DFT results

* tetragonal CaCu<sub>2</sub>Si<sub>2</sub> in No. 139: RPBE + Boltzmann transport (remark: the same calculation in r2SCAN missed its lab check) electron-phonon resistivity at 673 K along [100] 26.0 micro-ohm cm, electron-phonon resistivity at 673 K along [001] 17.6 micro-ohm cm, ρ<sub>ph</sub>,avg at 673 K (average over directions) 22.5 micro-ohm cm
* tetragonal Pt<sub>2</sub>Si in No. 139: r2SCAN+SOC + Boltzmann transport (remark: the same calculation in r2SCAN missed its lab check) electron-phonon resistivity at 673 K along [100] 13.3 micro-ohm cm, electron-phonon resistivity at 673 K along [001] 10.8 micro-ohm cm, ρ<sub>ph</sub>,avg at 673 K (average over directions) 12.4 micro-ohm cm
* orthorhombic Mg<sub>2</sub>Cu in No. 70, cell axes in order of increasing length a, b, c: r2SCAN + Boltzmann transport (remark: this method missed its lab check) electron-phonon resistivity at 673 K along [100] 12.9 micro-ohm cm, ρ<sub>b</sub>(673 K), phonon-limited 15.9 micro-ohm cm, electron-phonon resistivity at 673 K along [001] 17.6 micro-ohm cm, ρ<sub>ph</sub>,avg at 673 K (average over directions) 15.2 micro-ohm cm
* D022 VNi<sub>3</sub> in No. 139: PBEsol + Boltzmann transport (remark: the same calculation in r2SCAN missed its lab check) electron-phonon resistivity at 673 K along [100] 35.4 micro-ohm cm, electron-phonon resistivity at 673 K along [001] 34.7 micro-ohm cm, ρ<sub>ph</sub>,avg at 673 K (average over directions) 35.2 micro-ohm cm
* CaCu5-type SrCu<sub>5</sub>: r2SCAN+SOC + Boltzmann transport (remark: the same calculation in r2SCAN missed its lab check) electron-phonon resistivity at 673 K along [100] 31.0 micro-ohm cm, electron-phonon resistivity at 673 K along [001] 15.7 micro-ohm cm, ρ<sub>ph</sub>,avg at 673 K (average over directions) 23.4 micro-ohm cm
* Zr4Al3 in P6/mmm: r2SCAN + Boltzmann transport (remark: this method missed its lab check) electron-phonon resistivity at 673 K along [100] 72.5 micro-ohm cm, electron-phonon resistivity at 673 K along [001] 36.8 micro-ohm cm, ρ<sub>ph</sub>,avg at 673 K (average over directions) 54.8 micro-ohm cm
* Ca2MgPd2 in Immm: r2SCAN + Boltzmann transport (remark: this method missed its lab check) electron-phonon resistivity at 673 K along [100] 14.0 micro-ohm cm, ρ<sub>b</sub>(673 K), phonon-limited 16.6 micro-ohm cm, electron-phonon resistivity at 673 K along [001] 20.8 micro-ohm cm, ρ<sub>ph</sub>,avg at 673 K (average over directions) 16.7 micro-ohm cm
* rhombohedral Al<sub>5</sub>Mo in No. 167: PBEsol + Boltzmann transport (remark: the same calculation in r2SCAN missed its lab check) electron-phonon resistivity at 673 K along [100] 47.7 micro-ohm cm, electron-phonon resistivity at 673 K along [001] 47.1 micro-ohm cm, ρ<sub>ph</sub>,avg at 673 K (average over directions) 47.5 micro-ohm cm
* orthorhombic YPd in No. 63: r2SCAN + Boltzmann transport (remark: this method missed its lab check) electron-phonon resistivity at 673 K along [100] 35.8 micro-ohm cm, ρ<sub>b</sub>(673 K), phonon-limited 63.0 micro-ohm cm, electron-phonon resistivity at 673 K along [001] 25.6 micro-ohm cm, ρ<sub>ph</sub>,avg at 673 K (average over directions) 36.2 micro-ohm cm
* trigonal Pt<sub>2</sub>Al<sub>3</sub> in No. 164: PBEsol + Boltzmann transport (remark: the same calculation in r2SCAN missed its lab check) electron-phonon resistivity at 673 K along [100] 12.7 micro-ohm cm, electron-phonon resistivity at 673 K along [001] 22.5 micro-ohm cm, ρ<sub>ph</sub>,avg at 673 K (average over directions) 14.9 micro-ohm cm
* hcp Re in No. 194: r2SCAN + Boltzmann transport (remark: the phonons aren't converged; the lattice has imaginary phonons at 295 K in one or more functionals) electron-phonon resistivity at 673 K along [100] 40.8 micro-ohm cm, electron-phonon resistivity at 673 K along [001] 29.0 micro-ohm cm, ρ<sub>ph</sub>,avg at 673 K (average over directions) 35.9 micro-ohm cm
* L11 PtCu: r2SCAN + Boltzmann transport (remark: this method missed its lab check) electron-phonon resistivity at 673 K along [100] 6.80 micro-ohm cm, electron-phonon resistivity at 673 K along [001] 10.9 micro-ohm cm, ρ<sub>ph</sub>,avg at 673 K (average over directions) 7.77 micro-ohm cm
* tetragonal Ta<sub>3</sub>B<sub>2</sub> in No. 127: r2SCAN+SOC + Boltzmann transport (remark: the same calculation in r2SCAN missed its lab check) electron-phonon resistivity at 673 K along [100] 30.5 micro-ohm cm, electron-phonon resistivity at 673 K along [001] 17.5 micro-ohm cm, ρ<sub>ph</sub>,avg at 673 K (average over directions) 24.5 micro-ohm cm
* tetragonal SrAg<sub>2</sub>Si<sub>2</sub> in No. 139: r2SCAN+SOC + Boltzmann transport (remark: the same calculation in r2SCAN missed its lab check) electron-phonon resistivity at 673 K along [100] 29.5 micro-ohm cm, electron-phonon resistivity at 673 K along [001] 18.9 micro-ohm cm, ρ<sub>ph</sub>,avg at 673 K (average over directions) 24.9 micro-ohm cm
* tetragonal CaAg<sub>2</sub>Ge<sub>2</sub> in No. 139: r2SCAN+SOC + Boltzmann transport (remark: the same calculation in r2SCAN missed its lab check) electron-phonon resistivity at 673 K along [100] 33.3 micro-ohm cm, electron-phonon resistivity at 673 K along [001] 19.8 micro-ohm cm, ρ<sub>ph</sub>,avg at 673 K (average over directions) 27.2 micro-ohm cm
* tetragonal LuNi<sub>2</sub>Si<sub>2</sub> in No. 139: RPBE + Boltzmann transport (remark: the same calculation in r2SCAN missed its lab check) electron-phonon resistivity at 673 K along [100] 47.9 micro-ohm cm, electron-phonon resistivity at 673 K along [001] 26.4 micro-ohm cm, ρ<sub>ph</sub>,avg at 673 K (average over directions) 37.6 micro-ohm cm
* hexagonal SrNi<sub>3</sub>Ge<sub>2</sub> in No. 194: r2SCAN+SOC + Boltzmann transport (remark: the same calculation in r2SCAN missed its lab check) electron-phonon resistivity at 673 K along [100] 21.2 micro-ohm cm, electron-phonon resistivity at 673 K along [001] 498 micro-ohm cm, ρ<sub>ph</sub>,avg at 673 K (average over directions) 31.1 micro-ohm cm
* AlB2-type MgB<sub>2</sub>: r2SCAN + Boltzmann transport (remark: this method missed its lab check) electron-phonon resistivity at 673 K along [100] 24.3 micro-ohm cm, electron-phonon resistivity at 673 K along [001] 22.5 micro-ohm cm, ρ<sub>ph</sub>,avg at 673 K (average over directions) 23.7 micro-ohm cm
* hexagonal Re<sub>3</sub>N in No. 187: r2SCAN + Boltzmann transport (remark: this method missed its lab check) electron-phonon resistivity at 673 K along [100] 41.9 micro-ohm cm, electron-phonon resistivity at 673 K along [001] 27.5 micro-ohm cm, ρ<sub>ph</sub>,avg at 673 K (average over directions) 35.7 micro-ohm cm
* PtPb in P63/mmc: RPBE + Boltzmann transport (remark: the same calculation in r2SCAN missed its lab check) electron-phonon resistivity at 673 K along [100] 39.3 micro-ohm cm, electron-phonon resistivity at 673 K along [001] 75.5 micro-ohm cm, ρ<sub>ph</sub>,avg at 673 K (average over directions) 46.8 micro-ohm cm
* eta2-CuAl in No. 12: RPBE + Boltzmann transport (remark: the same calculation in r2SCAN missed its lab check) ρ<sub>xx</sub> at 673 K (phonon-limited, along a) 16.2 micro-ohm cm, electron–phonon-limited resistivity ρ<sub>yy</sub>(673 K) along b 11.1 micro-ohm cm, ρ<sub>zz</sub> at 673 K (phonon-limited) 13.4 micro-ohm cm, electron–phonon-limited resistivity ρ<sub>xz</sub>(673 K) 1.81 micro-ohm cm, ρ<sub>ph</sub>,avg at 673 K (average over directions) 13.1 micro-ohm cm